compound, space group, case, functional, remark, result
Sc₅AlN₆, #157, -, DFT-PBE, doubtful, mean electronic relative permittivity 7.259; long-wavelength refractive index (mean over directions) 2.694
(100) TiSi surface, #65, t_film = 10.8 Å, DFT-PBEsol, -, work function 3.91 eV
GaPN₂O, #8, -, revPBE, -, calculated band gap 3.27 eV
LaYNb2O8, C2, "neutral O vacancy (site 3 of 4), 24-atom cell, from the pure elements", SevenNet-0 (machine-learned potential), -, formation energy 6.01 eV
(101̄1) hcp Re surface, -, t_film = 10.5 Å, DFT (LDA), -, density of states within about 0.2 eV of the Fermi level 0.968 states/eV per atom
AgY, #221, "neutral Y on the Ag site, supercell size: 32 atoms", DFT-PBEsol, -, density of states within about 0.4 eV of the Fermi level 0.972 states/eV per atom
Ca₂TiSnO₆, #123, -, DFT-PBEsol, -, calculated band gap 2.97 eV
PtNiS₂, #160, -, DFT (LDA), -, formation energy -0.39 eV per atom